DFT results

formula  system  functional  remark  result
bare ruthenium(0001)  RuO4 adsorbed on a full inhibitor layer of trimethylamine (bound by NMe3 → C3H8N* + ½ H2; 3.2 per nm²), 1.57 nm² cell  r2SCAN+rVV10  not checked against measurements  molecular adsorption energy (negative if bound) -4.32 eV
the reaction Si3H8* + Cl* → SiH3SiH2SiH2* + HCl* on Si-terminated C49-TiSi2(021) (axes a < c < b)  -  r2SCAN+rVV10//rev-vdW-DF2  the same calculation in rev-vdW-DF2 missed its lab check; an adsorbate has partly split  activation barrier from the separately adsorbed reactants 2.38 eV
H/Si(100)-(2×1) with H-Si-Si-H dimers  etch step (*O)2(*SiH)SiH + H2O2(g) → (*O)(*SiH)SiH(OH) + *OOH (H2O2 breaking the Si-O back bond; O inserted in two of its back bonds), 1.18 nm² cell  r2SCAN+rVV10  -  length of the new Si-O bond in the product 1.62 Å; length of the new O-O bond in the product 1.48 Å
polar orthorhombic (Pca21) HfO2 with Mg on 6.25% of the cation sites and Ta on 12.5% of the cation sites  stress-free, one quasi-random Hf26Ta4Mg2O64 cell  r2SCAN+rVV10  not checked against measurements  mean optical permittivity 4.78
Rh_5 cluster on the clean ZrN(100) surface  unreacted with the surface  r2SCAN+rVV10  this method missed its lab check  energy of the heaped or upright form less the flat-lying form -0.73 eV
the gas-phase addition VOCl3 + BH3 → VH(BH2O)Cl3  -  PBE0-D3(BJ) on a saddle from the learned potential OrbMol-v2  not checked against measurements; DFT didn't confirm this saddle  transition-state electronic energy relative to the separated reactants (singlet path, step 1 of 2) -28.8 kJ/mol
Ti at the Mo Σ3 (112) symmetric tilt GB with [1-10] tilt axis (bcc)  one solute atom per 0.73 nm²  DFT-r2SCAN  not checked against measurements  free-surface segregation energy from a substitutional site in bulk Mo (negative if bound) (solute at its most stable site on either fracture surface) 0.00 eV
bare Pt(111)  MoCl5 adsorbed on a full inhibitor layer of 3-hexyne (bound by hexyne → C6H9* + ½ H2; 3.0 per nm²), 1.67 nm² cell  r2SCAN+rVV10  not checked against measurements; the adsorbed precursor is ionized, so this holds only at about one per cell  molecular adsorption energy (negative if bound) -1.70 eV